V_O+H defect, one H occupying the O vacancy, in amorphous In2O3 (cells of 150 atoms), q = +1, H–In = 1.86 and 2.35 Å, nearest O at 2.69 Å from H; DFT (r2SCAN) (remark: a learned potential made the glass; this method's wavenumbers just missed their lab check); largest harmonic wavenumber of the hydrogen vibrations: 1375 cm⁻¹; H Bader charge: -0.47 e
interstitial H in amorphous In-Si oxide (In:Si = 5:1), charge -1, with H bonded to In at 1.69 Å, and 2.80 Å from the nearest O; DFT (r2SCAN) (remark: a learned potential made the glass; this method's wavenumbers just missed their lab check); largest harmonic wavenumber of the hydrogen vibrations: 1881 cm⁻¹; H Bader charge: -0.25 e
hydrogen interstitial (H_i) in amorphous In-La oxide with In:La = 5:1, q = -1, H–In = 1.80 and 2.17 Å, nearest O at 2.57 Å from H; DFT (r2SCAN) (remark: a learned potential made the glass; this method's wavenumbers just missed their lab check); largest harmonic wavenumber of the hydrogen vibrations: 1492 cm⁻¹; H Bader charge: -0.41 e
H interstitial in amorphous In-Sn-Zn-O (In:Sn:Zn = 1:1:1), -1 charge state, H–Zn and H–Sn bond lengths 1.64 and 1.80 Å, shortest H···O distance 2.41 Å; DFT (r2SCAN) (remark: a learned potential made the glass; this method's wavenumbers just missed their lab check); largest harmonic wavenumber of the hydrogen vibrations: 1795 cm⁻¹; H Bader charge: -0.43 e